DFT results

* Si(100)-(2×1):H surface (initially one H per dimer atom) with HF added at a coverage of 3.4 nm⁻², recoil ejection of SiF3 from the surface, surface-normal impulse toward the vacuum on all of SiF3, linked to the slab by 1 Si–Si bond, its Si located 1.08 Å below the uppermost atom, 1.18 nm² cell at 0 K: r2SCAN (remark: Bader's method divides the host's own bonds unreliably) Bader charge of the kicked Si (before the kick) 2.15 e, mean Bader charge of the Si bonded to it (before the kick) 0.84 e